Computed values

## PbYCuTe3 in Cmcm, No. 63
r2SCAN+rVV10 shifted to the HSE06 gap results
long-wavelength refractive index: 3.47
ion-clamped dielectric constant: 12.1
n at 589 nm: 4.50
birefringence in the long-wavelength limit: 0.208
birefringence Δn at 589 nm: 0.339
direct-transition absorption onset at α = 1 × 10⁴ cm⁻¹: 1.77 eV

## Y2Ir3AuSi4 in P-4m2
r2SCAN meta-GGA results
reflectance at 450 nm: 35 %
reflectance at 550 nm: 48 %
reflectance at 633 nm: 55 %
reflectance at 650 nm: 57 %

## Sr(N3)F in P2_1/m, No. 11
r2SCAN meta-GGA results
dE_g/dP: -0.4 meV/GPa
calculated band gap volume deformation potential: 0.01 eV
calculated logarithmic volume derivative of the minimum direct bandgap: -0.05 eV
K: 30.6 GPa

## MnSnTeO6 in P321, No. 150
r2SCAN+U results
second-order elastic constant C11: 269 GPa
second-order elastic constant C12: 117 GPa
second-order elastic constant C13: 109 GPa
second-order elastic constant C33: 188 GPa
second-order elastic constant C44: 63.5 GPa
second-order elastic constant C14: 2.1 GPa